{"compound": "Si(100)-2×1 saturated with coadsorbed NH2 and H (one pair per dimer, all NH2 on one side of the row)", "system": "reaction N-H* + MgCp2 → N-Mg(C5H5)* + CpH (first ligand exchange), 1.18 nm² cell", "method": "HSE06-D3(BJ)//r2SCAN+rVV10", "remark": "not checked against measurements; a ligand has slipped in that state", "E_ads before reaction (negative = bound) [eV]": -1.07}
{"compound": "α-cristobalite SiO2(101) surface with a single-silanol density of 4.9 nm⁻²", "system": "reaction O-Hf(NEtMe)3* + H2S → O-Hf(NEtMe)2(SH)* + HNEtMe (co-reactant's ligand exchange; following O-H* + Hf(NEtMe)4 → O-Hf(NEtMe)3* + HNEtMe; the grafted Hf is bonded to one O and one OH of the surface), 1.63 nm² cell", "method": "RPBE//r2SCAN+rVV10", "remark": "not checked against measurements", "reactant adsorption energy (negative if bound) [eV]": 0.08, "overall reaction energy, from separated reactants to separated products [eV]": -0.68, "reaction energy from separated reactants to separated products, best site found [eV]": -0.99, "energy of reaction from isolated reactants to adsorbed products, before any product desorbs [eV]": -0.16, "energy of desorption of the gaseous product [eV]": -0.52}